Relaxed structures from a DFT study of GaEt3 adsorbed on bare AlN(10-10)

They can include metastable forms and reference structures, such as a clean host or a free molecule. Learned potentials proposed many of the starting structures, and made any amorphous part.

A slab (Al48C6GaH15N48), relaxed in r2SCAN+rVV10 with the first 48 atoms held:
118
Lattice="10.556 0 0 -4.6852 8.7729 0 0 0 30" pbc="T T F"
N 8.3 0.931 5.001
N 0.482 2.393 5
N 3.22 3.856 5
N 5.958 5.318 5
N -1.861 6.78 5
N 0.877 8.242 5
Al 1.306 0.851 5.201
Al 4.044 2.313 5.201
Al 6.782 3.775 5.202
Al -1.037 5.237 5.201
Al 1.701 6.699 5.201
Al 4.439 8.161 5.201
Al 6.656 0.716 5.763
N 3.024 0.928 5.84
Al -1.162 2.178 5.763
N 5.762 2.39 5.841
Al 1.576 3.64 5.763
N -2.057 3.853 5.841
Al 4.313 5.102 5.763
N 0.681 5.315 5.84
Al -3.505 6.564 5.763
N 3.419 6.777 5.84
Al -0.767 8.026 5.763
N -4.399 8.239 5.84
N 6.92 0.221 7.64
N -0.898 1.683 7.64
N 1.84 3.146 7.64
N 4.577 4.608 7.64
N -3.241 6.07 7.64
N -0.503 7.532 7.64
Al -0.009 0.019 7.68
Al 2.728 1.482 7.68
Al 5.466 2.944 7.681
Al -2.352 4.406 7.681
Al 0.386 5.868 7.68
Al 3.123 7.33 7.68
Al 5.277 0.003 8.512
N 1.644 0.218 8.535
Al 8.015 1.465 8.512
N 4.381 1.681 8.535
Al 0.197 2.927 8.512
N 7.119 3.143 8.536
Al 2.934 4.389 8.512
N -0.699 4.605 8.535
Al 5.673 5.851 8.512
N 2.038 6.067 8.535
Al -2.146 7.314 8.512
N 4.777 7.529 8.535
Al 1.37 0.733 10.345
N 8.285 0.952 10.318
Al 4.104 2.199 10.335
N 0.472 2.411 10.33
N 3.208 3.873 10.32
Al -0.979 5.125 10.346
N 5.952 5.335 10.328
Al 1.759 6.586 10.341
N -1.864 6.808 10.331
Al 4.499 8.05 10.337
N 0.867 8.259 10.317
Al 6.843 3.655 10.35
Al 6.632 0.742 11.187
N 3.023 0.956 11.214
Al 9.367 2.209 11.183
N 5.734 2.409 11.225
Al 1.556 3.682 11.177
N -2.071 3.877 11.221
Al 4.295 5.133 11.174
N 0.664 5.342 11.215
Al -3.515 6.603 11.184
N 3.41 6.796 11.2
Al -0.765 8.061 11.211
N 6.14 8.262 11.21
N 6.938 0.21 12.979
Al 2.728 1.437 13.044
N 9.659 1.659 13.027
N 1.864 3.129 13.018
N 4.584 4.574 13.018
N -3.218 6.053 13.029
N -0.478 7.533 13.045
Al 5.489 2.906 13.07
Al 8.218 4.368 13.099
Al 0.393 5.845 13.085
Al 3.143 7.306 13.05
Al 5.874 8.758 13.077
Al 0.137 3.041 13.642
Al 5.614 5.96 13.641
Al 7.945 1.563 13.701
Al 2.868 4.527 13.678
Al -2.195 7.437 13.697
N 1.644 0.212 13.823
N 2.043 6.074 13.834
N 4.785 7.501 13.847
Al 5.327 0.017 13.873
N 4.374 1.637 13.896
N 7.115 3.123 13.856
N -0.686 4.583 13.861
H 8.165 0.071 15.414
H 3.045 3.821 15.647
H -1.286 7.315 15.642
H 1.49 7.567 15.63
Ga 4.345 1.446 15.856
C 1.34 8.633 15.886
H 7.38 1.606 16.015
C 7.41 0.509 16.094
H 5.757 3.55 16.056
H 1.931 0.823 16.279
H 3.918 5.163 16.412
C 3.693 4.097 16.515
C -1.815 7.679 16.549
C 4.91 3.176 16.637
H -2.818 7.24 16.555
C 2.855 0.43 16.704
H 0.848 8.541 16.862
H 7.83 0.299 17.082
H -1.245 7.186 17.341
H 3.001 3.988 17.354
H 5.22 3.113 17.682
H 2.854 0.672 17.773

A slab (Al48C6GaH15N48), relaxed in r2SCAN+rVV10 with the first 48 atoms held:
118
Lattice="10.556 0 0 -4.6852 8.7729 0 0 0 30" pbc="T T F"
N 8.3 0.931 5.001
N 0.482 2.393 5
N 3.22 3.856 5
N 5.958 5.318 5
N -1.861 6.78 5
N 0.877 8.242 5
Al 1.306 0.851 5.201
Al 4.044 2.313 5.201
Al 6.782 3.775 5.202
Al -1.037 5.237 5.201
Al 1.701 6.699 5.201
Al 4.439 8.161 5.201
Al 6.656 0.716 5.763
N 3.024 0.928 5.84
Al -1.162 2.178 5.763
N 5.762 2.39 5.841
Al 1.576 3.64 5.763
N -2.057 3.853 5.841
Al 4.313 5.102 5.763
N 0.681 5.315 5.84
Al -3.505 6.564 5.763
N 3.419 6.777 5.84
Al -0.767 8.026 5.763
N -4.399 8.239 5.84
N 6.92 0.221 7.64
N -0.898 1.683 7.64
N 1.84 3.146 7.64
N 4.577 4.608 7.64
N -3.241 6.07 7.64
N -0.503 7.532 7.64
Al -0.009 0.019 7.68
Al 2.728 1.482 7.68
Al 5.466 2.944 7.681
Al -2.352 4.406 7.681
Al 0.386 5.868 7.68
Al 3.123 7.33 7.68
Al 5.277 0.003 8.512
N 1.644 0.218 8.535
Al 8.015 1.465 8.512
N 4.381 1.681 8.535
Al 0.197 2.927 8.512
N 7.119 3.143 8.536
Al 2.934 4.389 8.512
N -0.699 4.605 8.535
Al 5.673 5.851 8.512
N 2.038 6.067 8.535
Al -2.146 7.314 8.512
N 4.777 7.529 8.535
Al 1.367 0.737 10.335
N 8.289 0.945 10.328
Al 4.106 2.194 10.345
N 0.474 2.412 10.32
Al 6.84 3.663 10.338
N 3.211 3.874 10.33
Al -0.975 5.126 10.341
N 5.948 5.342 10.318
Al 1.763 6.589 10.346
N -1.87 6.798 10.317
Al 4.504 8.044 10.349
N 0.856 8.26 10.331
Al 6.63 0.746 11.183
N 3.002 0.944 11.214
Al -1.178 2.211 11.174
N 5.751 2.417 11.21
Al 1.551 3.68 11.177
N 8.488 3.87 11.201
Al 4.303 5.142 11.183
N 0.668 5.344 11.215
Al -3.514 6.599 11.187
N 3.407 6.803 11.221
Al -0.798 8.044 11.211
N -4.4 8.273 11.225
N 6.921 0.193 13.029
Al 2.765 1.457 13.044
N -0.874 1.659 13.018
N 1.84 3.116 13.018
N 4.597 4.593 13.027
N 7.314 6.049 12.979
N -0.518 7.511 13.046
Al 5.487 2.914 13.078
Al 8.213 4.377 13.051
Al 0.4 5.849 13.085
Al 3.147 7.297 13.098
Al 5.879 8.752 13.07
Al 7.957 1.574 13.641
Al 2.873 4.503 13.642
Al 5.202 0.112 13.696
Al 0.119 3.059 13.679
Al 5.63 5.964 13.702
N 4.386 1.676 13.824
N 7.137 3.12 13.847
N -0.708 4.606 13.834
N 1.683 0.2 13.896
N 2.049 6.044 13.861
Al -2.186 7.28 13.873
N 4.795 7.521 13.856
H 6.742 4.951 15.41
H 0.615 2.522 15.644
H -1.647 5.895 15.632
H 0.115 8.072 15.647
Ga 1.854 0.118 15.856
C -2.45 6.612 15.887
H 5.902 6.457 16.013
H 9.875 0.122 16.051
C 6.796 5.822 16.092
H 3.717 1.775 16.281
H -0.989 2.551 16.404
C 0.02 2.141 16.51
H 5.705 0.508 16.595
C 0.102 0.616 16.633
C 0.094 8.697 16.565
C 3.524 0.79 16.71
H -2.102 6.969 16.864
H 6.736 5.354 17.079
H 0.167 7.937 17.346
H 0.495 2.652 17.351
H -0.022 0.324 17.678
H 3.318 0.931 17.776

A slab (Al48C6GaH15N48), relaxed in r2SCAN+rVV10 with the first 48 atoms held:
118
Lattice="10.556 0 0 -4.6852 8.7729 0 0 0 30" pbc="T T F"
N 8.3 0.931 5.001
N 0.482 2.393 5
N 3.22 3.856 5
N 5.958 5.318 5
N -1.861 6.78 5
N 0.877 8.242 5
Al 1.306 0.851 5.201
Al 4.044 2.313 5.201
Al 6.782 3.775 5.202
Al -1.037 5.237 5.201
Al 1.701 6.699 5.201
Al 4.439 8.161 5.201
Al 6.656 0.716 5.763
N 3.024 0.928 5.84
Al -1.162 2.178 5.763
N 5.762 2.39 5.841
Al 1.576 3.64 5.763
N -2.057 3.853 5.841
Al 4.313 5.102 5.763
N 0.681 5.315 5.84
Al -3.505 6.564 5.763
N 3.419 6.777 5.84
Al -0.767 8.026 5.763
N -4.399 8.239 5.84
N 6.92 0.221 7.64
N -0.898 1.683 7.64
N 1.84 3.146 7.64
N 4.577 4.608 7.64
N -3.241 6.07 7.64
N -0.503 7.532 7.64
Al -0.009 0.019 7.68
Al 2.728 1.482 7.68
Al 5.466 2.944 7.681
Al -2.352 4.406 7.681
Al 0.386 5.868 7.68
Al 3.123 7.33 7.68
Al 5.277 0.003 8.512
N 1.644 0.218 8.535
Al 8.015 1.465 8.512
N 4.381 1.681 8.535
Al 0.197 2.927 8.512
N 7.119 3.143 8.536
Al 2.934 4.389 8.512
N -0.699 4.605 8.535
Al 5.673 5.851 8.512
N 2.038 6.067 8.535
Al -2.146 7.314 8.512
N 4.777 7.529 8.535
Al 1.366 0.736 10.335
N 8.29 0.949 10.33
Al 4.105 2.193 10.349
N 0.471 2.411 10.32
Al 6.839 3.662 10.346
N 3.214 3.873 10.328
Al -0.978 5.124 10.341
N 5.954 5.346 10.331
Al 1.761 6.588 10.337
N -1.871 6.797 10.317
Al 4.503 8.043 10.344
N 0.862 8.263 10.318
Al 6.629 0.747 11.183
N 2.996 0.947 11.225
Al -1.182 2.22 11.177
N 5.747 2.415 11.221
Al 1.557 3.671 11.174
N 8.482 3.88 11.215
Al 4.303 5.141 11.183
N 0.673 5.334 11.2
Al -3.502 6.599 11.211
N 3.402 6.801 11.209
Al -0.791 8.053 11.187
N -4.4 8.266 11.214
N 6.921 0.197 13.027
N -0.874 1.667 13.018
N 1.846 3.112 13.017
N 4.6 4.591 13.029
N -3.215 6.071 13.046
N -0.485 7.521 12.979
Al 5.862 8.748 13.044
Al 2.751 1.444 13.07
Al 5.481 2.906 13.098
Al 8.212 4.383 13.085
Al 0.405 5.844 13.051
Al 3.136 7.296 13.077
Al 7.955 1.579 13.642
Al 2.876 4.498 13.641
Al 5.207 0.101 13.702
Al 0.13 3.065 13.679
Al 5.623 5.974 13.696
N -0.695 4.612 13.834
N 2.047 6.039 13.847
N 4.777 7.523 13.823
N 1.637 0.175 13.896
N 4.378 1.661 13.856
N 7.132 3.121 13.861
Al -2.096 7.328 13.873
H 0.745 7.383 15.411
H 0.306 2.356 15.644
H 6.522 5.856 15.648
H -1.245 6.109 15.632
C -1.395 7.175 15.886
Ga -3.076 8.761 15.856
H 4.646 0.147 16.01
H 3.021 2.092 16.052
C -0.009 7.824 16.091
H 5.066 8.136 16.275
H 1.18 3.705 16.398
C 0.955 2.639 16.509
C 2.174 1.719 16.634
H 5.01 5.779 16.591
C 6.011 6.223 16.563
C 5.99 7.748 16.707
H -1.885 7.085 16.863
H 0.412 7.615 17.079
H 6.599 5.74 17.348
H 0.267 2.535 17.35
H 2.484 1.66 17.679
H 5.984 7.998 17.774

A slab (Al48C6GaH15N48), relaxed in r2SCAN+rVV10 with the first 48 atoms held:
118
Lattice="10.556 0 0 -4.6852 8.7729 0 0 0 30" pbc="T T F"
N 8.3 0.931 5.001
N 0.482 2.393 5
N 3.22 3.856 5
N 5.958 5.318 5
N -1.861 6.78 5
N 0.877 8.242 5
Al 1.306 0.851 5.201
Al 4.044 2.313 5.201
Al 6.782 3.775 5.202
Al -1.037 5.237 5.201
Al 1.701 6.699 5.201
Al 4.439 8.161 5.201
Al 6.656 0.716 5.763
N 3.024 0.928 5.84
Al -1.162 2.178 5.763
N 5.762 2.39 5.841
Al 1.576 3.64 5.763
N -2.057 3.853 5.841
Al 4.313 5.102 5.763
N 0.681 5.315 5.84
Al -3.505 6.564 5.763
N 3.419 6.777 5.84
Al -0.767 8.026 5.763
N -4.399 8.239 5.84
N 6.92 0.221 7.64
N -0.898 1.683 7.64
N 1.84 3.146 7.64
N 4.577 4.608 7.64
N -3.241 6.07 7.64
N -0.503 7.532 7.64
Al -0.009 0.019 7.68
Al 2.728 1.482 7.68
Al 5.466 2.944 7.681
Al -2.352 4.406 7.681
Al 0.386 5.868 7.68
Al 3.123 7.33 7.68
Al 5.277 0.003 8.512
N 1.644 0.218 8.535
Al 8.015 1.465 8.512
N 4.381 1.681 8.535
Al 0.197 2.927 8.512
N 7.119 3.143 8.536
Al 2.934 4.389 8.512
N -0.699 4.605 8.535
Al 5.673 5.851 8.512
N 2.038 6.067 8.535
Al -2.146 7.314 8.512
N 4.777 7.529 8.535
Al 1.363 0.749 10.329
N 8.303 0.956 10.328
Al 4.104 2.194 10.347
N 0.47 2.417 10.317
Al 6.841 3.656 10.349
N 3.204 3.867 10.318
Al -0.975 5.118 10.343
N 5.943 5.335 10.33
Al 1.76 6.587 10.343
N -1.867 6.796 10.316
Al 4.498 8.046 10.337
N 0.871 8.27 10.335
Al 6.66 0.758 11.196
N 2.999 0.938 11.224
Al -1.173 2.229 11.206
N 5.745 2.409 11.223
Al 1.547 3.68 11.189
N 8.48 3.884 11.214
Al 4.282 5.125 11.181
N 0.663 5.349 11.212
Al -3.51 6.59 11.175
N 3.406 6.8 11.21
Al -0.787 8.05 11.18
N -4.397 8.26 11.198
N 6.965 0.214 13.042
N -0.86 1.685 13.021
N 1.855 3.132 12.989
N 4.574 4.559 13.022
N -3.213 6.063 13.018
N -0.519 7.521 13.024
Al 5.837 8.758 13.003
Al 2.747 1.474 13.051
Al 5.496 2.895 13.097
Al -2.32 4.363 13.089
Al 0.392 5.829 13.083
Al 3.135 7.285 13.079
Al 5.238 0.106 13.636
Al 5.62 5.928 13.616
Al 2.862 4.492 13.715
Al 8.005 1.58 13.781
Al 0.189 3.037 13.809
Al -2.201 7.404 13.753
N 4.809 7.475 13.801
N 1.598 0.229 13.911
N 4.384 1.634 13.857
N 7.13 3.129 13.868
N -0.692 4.593 13.856
N 2.036 6.057 13.854
H 8.95 0.255 15.21
H 3.316 3.049 15.257
Ga 0.877 0.859 15.683
H 0.551 3.752 15.691
H -1.233 7.722 15.711
H 9.082 1.998 15.81
H -2.734 6.694 15.776
C 9.385 0.946 15.955
C 1.22 2.921 15.989
C 2.66 3.448 16.059
H 2.702 4.545 16.128
C -2.056 7.356 16.351
H 3.186 3.076 16.942
H 0.845 2.783 17.014
H -1.56 6.667 17.042
C -2.8 8.515 17.004
C 8.929 0.489 17.34
H 7.859 0.646 17.506
H 4.444 8.196 17.473
H 2.604 0.359 17.551
H -3.499 8.122 17.747
H 9.461 1.022 18.132

A slab (Al48C6GaH15N48), relaxed in r2SCAN+rVV10 with the first 48 atoms held:
118
Lattice="10.556 0 0 -4.6852 8.7729 0 0 0 30" pbc="T T F"
N 8.3 0.931 5.001
N 0.482 2.393 5
N 3.22 3.856 5
N 5.958 5.318 5
N -1.861 6.78 5
N 0.877 8.242 5
Al 1.306 0.851 5.201
Al 4.044 2.313 5.201
Al 6.782 3.775 5.202
Al -1.037 5.237 5.201
Al 1.701 6.699 5.201
Al 4.439 8.161 5.201
Al 6.656 0.716 5.763
N 3.024 0.928 5.84
Al -1.162 2.178 5.763
N 5.762 2.39 5.841
Al 1.576 3.64 5.763
N -2.057 3.853 5.841
Al 4.313 5.102 5.763
N 0.681 5.315 5.84
Al -3.505 6.564 5.763
N 3.419 6.777 5.84
Al -0.767 8.026 5.763
N -4.399 8.239 5.84
N 6.92 0.221 7.64
N -0.898 1.683 7.64
N 1.84 3.146 7.64
N 4.577 4.608 7.64
N -3.241 6.07 7.64
N -0.503 7.532 7.64
Al -0.009 0.019 7.68
Al 2.728 1.482 7.68
Al 5.466 2.944 7.681
Al -2.352 4.406 7.681
Al 0.386 5.868 7.68
Al 3.123 7.33 7.68
Al 5.277 0.003 8.512
N 1.644 0.218 8.535
Al 8.015 1.465 8.512
N 4.381 1.681 8.535
Al 0.197 2.927 8.512
N 7.119 3.143 8.536
Al 2.934 4.389 8.512
N -0.699 4.605 8.535
Al 5.673 5.851 8.512
N 2.038 6.067 8.535
Al -2.146 7.314 8.512
N 4.777 7.529 8.535
Al 1.365 0.741 10.331
N 8.291 0.942 10.318
Al 4.109 2.192 10.342
N 0.472 2.418 10.322
Al 6.838 3.666 10.345
N 3.216 3.871 10.322
Al -0.976 5.125 10.343
N 5.947 5.344 10.33
Al 1.76 6.591 10.347
N -1.87 6.796 10.315
Al 4.503 8.038 10.342
N 0.858 8.265 10.335
Al 6.643 0.751 11.188
N 3.001 0.942 11.214
Al 9.363 2.213 11.164
N 5.748 2.414 11.217
Al 1.564 3.689 11.168
N -2.072 3.879 11.211
Al 4.296 5.134 11.194
N 0.666 5.346 11.22
Al -3.502 6.596 11.204
N 3.407 6.8 11.218
Al -0.8 8.039 11.207
N -4.398 8.266 11.21
N 6.95 0.203 13.028
Al 2.772 1.457 13.031
N -0.883 1.655 12.993
N 1.857 3.121 13.001
N 4.579 4.579 13.04
N -3.224 6.08 13.015
N -0.529 7.52 13.036
Al 5.857 8.741 13.029
Al 5.493 2.908 13.089
Al 8.202 4.392 13.078
Al 0.395 5.861 13.097
Al 3.144 7.287 13.09
Al 5.223 0.099 13.64
Al 0.118 3.074 13.564
Al 7.973 1.581 13.719
Al 2.863 4.496 13.723
Al 5.633 5.95 13.674
N 4.395 1.644 13.842
N -0.7 4.595 13.845
N 4.801 7.503 13.846
N 1.631 0.244 13.897
N 7.132 3.129 13.855
N 2.041 6.056 13.867
Al -2.163 7.317 13.979
H 8.647 0.34 15.301
H 3.524 3.249 15.317
Ga 1.393 0.704 15.727
H 7.524 4.882 15.794
H 8.961 2.041 15.936
C -2.153 6.872 15.946
H 1.944 3.85 16.031
H 6.319 6.173 16.007
C 8.911 0.971 16.174
C 2.884 3.317 16.22
H -1.168 6.459 16.195
C 7.331 5.832 16.299
C 10.235 0.407 16.707
H 3.663 1.374 16.689
C 2.69 1.87 16.695
H -2.241 7.718 16.663
H 5.434 8.099 16.829
H 8.092 0.855 16.89
H 3.444 3.922 16.939
H 7.256 5.621 17.371
H -0.139 0.822 17.703
H 2.336 1.885 17.732

A slab (Al48C6GaH15N48), relaxed in r2SCAN+rVV10 with the first 48 atoms held:
118
Lattice="10.556 0 0 -4.6852 8.7729 0 0 0 30" pbc="T T F"
N 8.3 0.931 5.001
N 0.482 2.393 5
N 3.22 3.856 5
N 5.958 5.318 5
N -1.861 6.78 5
N 0.877 8.242 5
Al 1.306 0.851 5.201
Al 4.044 2.313 5.201
Al 6.782 3.775 5.202
Al -1.037 5.237 5.201
Al 1.701 6.699 5.201
Al 4.439 8.161 5.201
Al 6.656 0.716 5.763
N 3.024 0.928 5.84
Al -1.162 2.178 5.763
N 5.762 2.39 5.841
Al 1.576 3.64 5.763
N -2.057 3.853 5.841
Al 4.313 5.102 5.763
N 0.681 5.315 5.84
Al -3.505 6.564 5.763
N 3.419 6.777 5.84
Al -0.767 8.026 5.763
N -4.399 8.239 5.84
N 6.92 0.221 7.64
N -0.898 1.683 7.64
N 1.84 3.146 7.64
N 4.577 4.608 7.64
N -3.241 6.07 7.64
N -0.503 7.532 7.64
Al -0.009 0.019 7.68
Al 2.728 1.482 7.68
Al 5.466 2.944 7.681
Al -2.352 4.406 7.681
Al 0.386 5.868 7.68
Al 3.123 7.33 7.68
Al 5.277 0.003 8.512
N 1.644 0.218 8.535
Al 8.015 1.465 8.512
N 4.381 1.681 8.535
Al 0.197 2.927 8.512
N 7.119 3.143 8.536
Al 2.934 4.389 8.512
N -0.699 4.605 8.535
Al 5.673 5.851 8.512
N 2.038 6.067 8.535
Al -2.146 7.314 8.512
N 4.777 7.529 8.535
Al 1.359 0.725 10.34
N 8.285 0.948 10.328
Al 4.115 2.213 10.344
N 0.472 2.409 10.315
N 3.222 3.886 10.326
Al -0.995 5.127 10.324
N 5.951 5.336 10.324
Al 1.771 6.592 10.321
N -1.879 6.801 10.328
N 0.863 8.258 10.316
Al 6.851 3.666 10.359
Al 4.492 8.034 10.361
Al 6.627 0.749 11.183
N 3.007 0.965 11.199
Al -1.177 2.215 11.178
N 5.755 2.422 11.226
Al 1.574 3.653 11.164
Al 4.321 5.141 11.227
N 0.674 5.324 11.163
Al 7.019 6.581 11.226
N 3.376 6.786 11.248
Al -0.797 8.08 11.159
N 6.141 8.255 11.213
N -2.049 3.894 11.252
Al 0.387 5.86 12.906
N 6.896 0.165 13.012
N -0.876 1.667 12.987
N 1.847 3.129 13.003
N 4.604 4.631 13.039
N -0.489 7.524 12.997
Al 2.749 1.457 13.059
Al 5.497 2.949 13.108
Al -2.34 4.394 13.137
N -3.226 6.056 13.05
Al 3.134 7.279 13.119
Al 5.857 8.732 13.074
Al 7.972 1.52 13.63
Al -2.22 7.447 13.645
Al 5.193 0.149 13.698
Al 0.167 2.964 13.722
Al 2.927 4.441 13.688
N 1.645 0.224 13.839
N 4.372 1.705 13.85
N 7.177 3.074 13.85
N -0.598 4.617 13.915
N 1.955 5.968 13.947
N 4.743 7.547 13.858
Al 5.646 5.956 14.031
H 0.821 1.842 15.268
Ga 0.595 5.345 15.425
H 1.384 8.145 15.395
H 4.378 3.777 15.819
H -0.705 2.657 15.9
C 5.86 5.372 15.915
H -1.169 7.141 15.905
C 0.36 2.453 16.083
H 6.688 4.673 16.066
H 3.698 5.389 16.202
H 4.86 0.342 16.327
C -0.18 6.927 16.341
C 0.712 8.164 16.282
H 2.228 3.485 16.391
C 1.16 3.707 16.441
C 4.553 4.717 16.37
H 6.052 6.254 16.541
H 0.371 1.688 16.866
H 1.45 8.165 17.088
H 4.514 4.439 17.431
H -0.4 6.676 17.382
H 0.97 3.969 17.487

A slab (Al48C6GaH15N48), relaxed in r2SCAN+rVV10 with the first 48 atoms held:
118
Lattice="10.556 0 0 -4.6852 8.7729 0 0 0 30" pbc="T T F"
N 8.3 0.931 5.001
N 0.482 2.393 5
N 3.22 3.856 5
N 5.958 5.318 5
N -1.861 6.78 5
N 0.877 8.242 5
Al 1.306 0.851 5.201
Al 4.044 2.313 5.201
Al 6.782 3.775 5.202
Al -1.037 5.237 5.201
Al 1.701 6.699 5.201
Al 4.439 8.161 5.201
Al 6.656 0.716 5.763
N 3.024 0.928 5.84
Al -1.162 2.178 5.763
N 5.762 2.39 5.841
Al 1.576 3.64 5.763
N -2.057 3.853 5.841
Al 4.313 5.102 5.763
N 0.681 5.315 5.84
Al -3.505 6.564 5.763
N 3.419 6.777 5.84
Al -0.767 8.026 5.763
N -4.399 8.239 5.84
N 6.92 0.221 7.64
N -0.898 1.683 7.64
N 1.84 3.146 7.64
N 4.577 4.608 7.64
N -3.241 6.07 7.64
N -0.503 7.532 7.64
Al -0.009 0.019 7.68
Al 2.728 1.482 7.68
Al 5.466 2.944 7.681
Al -2.352 4.406 7.681
Al 0.386 5.868 7.68
Al 3.123 7.33 7.68
Al 5.277 0.003 8.512
N 1.644 0.218 8.535
Al 8.015 1.465 8.512
N 4.381 1.681 8.535
Al 0.197 2.927 8.512
N 7.119 3.143 8.536
Al 2.934 4.389 8.512
N -0.699 4.605 8.535
Al 5.673 5.851 8.512
N 2.038 6.067 8.535
Al -2.146 7.314 8.512
N 4.777 7.529 8.535
Al 1.356 0.732 10.343
N 8.289 0.957 10.325
Al 4.109 2.209 10.343
N 0.47 2.405 10.312
N 3.203 3.876 10.327
Al -0.985 5.119 10.323
N 5.946 5.335 10.334
Al 1.768 6.589 10.324
N -1.868 6.8 10.32
N 0.871 8.262 10.316
Al 6.859 3.663 10.364
Al 4.491 8.046 10.356
Al 6.639 0.752 11.183
N 3.005 0.968 11.196
Al -1.163 2.217 11.203
N 5.756 2.421 11.225
Al 1.554 3.633 11.212
Al 4.285 5.129 11.189
N 0.676 5.317 11.155
Al -3.517 6.596 11.185
N 3.382 6.794 11.25
Al -0.792 8.089 11.156
N 6.135 8.25 11.22
N -2.044 3.898 11.259
Al 0.392 5.835 12.901
N 6.917 0.195 13.032
N 9.656 1.678 12.991
N 1.817 3.131 13.037
N 4.57 4.603 13.029
N -3.199 6.037 13.039
N -0.474 7.516 12.964
Al 10.544 0.001 13.091
Al 2.73 1.47 13.068
Al 5.488 2.925 13.096
Al 3.113 7.293 13.121
Al -2.279 4.375 13.152
Al 7.962 1.583 13.649
Al 5.624 5.972 13.647
Al -2.182 7.441 13.646
Al 5.195 0.137 13.681
Al 2.877 4.44 13.746
N 1.657 0.193 13.806
N 4.372 1.689 13.841
N 7.141 3.136 13.875
N 1.951 6.018 13.914
N 4.768 7.5 13.872
Al 0.175 2.875 14.012
N -0.576 4.636 13.962
Ga 0.531 5.517 15.445
H 2.957 3.283 15.511
H 1.315 8.344 15.511
H -0.075 1.037 15.704
H 3.674 4.962 15.721
H -1.303 7.449 15.732
C 0.094 2.111 15.86
C 3.092 4.151 16.191
C -0.378 7.112 16.235
H 8.541 2.555 16.286
H 1.047 2.126 16.398
C 0.596 8.284 16.36
H 4.811 0.488 16.48
C -1.029 2.653 16.756
C 1.786 4.687 16.76
H 3.78 3.737 16.934
H -0.926 3.724 16.966
H -0.728 6.831 17.233
H 1.286 8.129 17.194
H 1.296 3.929 17.367
H 2.021 5.523 17.429
H -1.082 2.146 17.726
